First-principles data

| compound | case | method | remark | result |
|---|---|---|---|---|
| SiO2 on polar-face GaN | Ga atom (bonded to 2 N at 1.89 to 1.95 Å and 2 O at 1.98 to 2.00 Å; bonded to the added O; 0.8 Å into the GaN from the interface at the Ga face (0001) of GaN) at an N vacancy with added O (charge +1; 1.3 Å into the GaN from the interface at the Ga face (0001) of GaN) in a stack | r2SCAN ΔSCF on HSE06 geometries | atoms' shifts narrowly missed their lab check; one small model of the interface | core-level Ga 2p binding-energy shift (relative to the same atom without the defect) 0.92 eV |
| amorphous oxide of In and Ga in the atomic ratio 1:5 | Ga atom (with a share of the trapped electrons; neighbours O at 1.86, 1.88 and 1.91 Å; nearest metal Ga at 2.38 Å; 1.92 Å from the defect) at an O vacancy holding one H (charge -1; as H on metal; the missing O was bonded to 3 Ga; nearest metals Ga at 1.4 Å, Ga at 1.9 Å, Ga at 2.0 Å, Ga at 3.2 Å and Ga at 3.5 Å) | LAK ΔSCF on r2SCAN geometries | not checked against measurements; a learned potential made the glass; metals trap two of the electrons, and in HSE06 such forms are almost never as stable as charge +1; without the cell's charged background, about 0.2 eV higher per unit of positive charge | core-level Ga 2p binding-energy shift (relative to its element's mean in the defect-free film) -0.91 eV |